hydroxylated α-cristobalite SiO2(101) (single silanols, 4.9 OH/nm²), C atom (in C2H7O3Si; bonded to 3 H and O; one of 2 alike) of the adsorbed product of the step O-Si(nPr)(OMe)2* + H2O → O-Si(OH)(OMe)2* + C3H8 (earlier: Si(nPr)(OMe)3 binds at O-H and loses OMe as MeOH), coverage 0.61 per nm²
functional: HSE06 ΔSCF on r2SCAN+rVV10 geometries
remark: not checked against measurements; the product may have lower forms
core-level C 1s binding-energy shift (relative to C bonded to 3 H and O in gaseous Si(nPr)(OMe)3): -0.16 eV

clean (110) surface of molybdenum, C atom (in C8H10O2Ru; bonded to 3 C and Ru; one of 2 alike) of reacted tricarbonyl(2,3-dimethylbutadiene)ruthenium (split into C8H10O2Ru (on Mo) and CO (on Mo)), coverage 0.89 per nm²
functional: PBEsol ΔSCF on r2SCAN+rVV10 geometries
remark: not checked against measurements; other products may be lower; a charge-transfer final state, so the main line may lie higher
core-level C 1s binding-energy shift (relative to C bonded to 3 C and Ru in gaseous Ru(dmbd)(CO)3, after adding the adsorbate-free surface's work function): -1.55 eV

bare Si(100), with buckled dimers (p(2×2)), C atom (bonded to 2 H and 2 C) of intact adsorbed EtCOOH, coverage 0.85 per nm²
functional: PBEsol ΔSCF on r2SCAN+rVV10 geometries
remark: not checked against measurements
core-level C 1s binding-energy shift (relative to C bonded to 2 H and 2 C in gaseous EtCOOH): -1.94 eV

Ru(0001), with a quarter layer of O in hcp hollows (2×2), C atom (bonded to 2 F and C, and to Ru of the surface) of intact adsorbed hexafluorobutadiene, coverage 0.99 per nm²
functional: r2SCAN ΔSCF on r2SCAN+rVV10 geometries
remark: not checked against measurements; at best metastable, as a reacted form is lower; a bond of the surface opens
E_B(C 1s) + Φ(adsorbate-free surface) − E_B(C 1s, C bonded to 2 F and C in C4F6 gas): -3.54 eV
initial-state C 1s CLS vs C bonded to 2 F and C in C4F6(g), with the adsorbate-free surface work function Φ added: -0.64 eV
C 1s binding-energy shift due to final-state screening (relative to C with bonds to 2 F and C in C4F6 vapour, after adding the adsorbate-free surface's work function): -2.90 eV

Ir(111), with a quarter layer of O in fcc hollows (2×2), C atom (in C4H10Al; bonded to 2 H, C and Al) of reacted AlEt3 (split into C4H10Al (on Ir and O) and C2H5 (on O)), coverage 0.98 per nm²
functional: r2SCAN ΔSCF on r2SCAN+rVV10 geometries
remark: not checked against measurements; other products may be lower
core-level C 1s binding-energy shift (relative to C bonded to 2 H, C and Al in gaseous AlEt3, after adding the adsorbate-free surface's work function): -0.61 eV
initial-state part of the C 1s shift (relative to C bonded to 2 H, C and Al in gaseous AlEt3, after adding the adsorbate-free surface's work function): 1.21 eV
final-state (screening) part of the C 1s shift (relative to C bonded to 2 H, C and Al in gaseous AlEt3, after adding the adsorbate-free surface's work function): -1.82 eV

hydroxylated α-Al2O3(0001), with 15.3 bridging OH per nm², C atom (in C8H11O2Si; bonded to H and 2 C; one of 5 alike) of the adsorbed product of the step O-H* + SiPh(OMe)3 → O-SiPh(OMe)2* + MeOH, coverage 0.73 per nm²
functional: r2SCAN ΔSCF on r2SCAN+rVV10 geometries
remark: not checked against measurements; the product may have lower forms
core-level C 1s binding-energy shift (relative to C bonded to H and 2 C in gaseous SiPh(OMe)3, 1.39 and 1.40 Å from its heavy neighbours): -0.72 eV
initial-state part of the C 1s shift (relative to C bonded to H and 2 C in gaseous SiPh(OMe)3, 1.39 and 1.40 Å from its heavy neighbours): 0.05 eV
final-state (screening) part of the C 1s shift (relative to C bonded to H and 2 C in gaseous SiPh(OMe)3, 1.39 and 1.40 Å from its heavy neighbours): -0.77 eV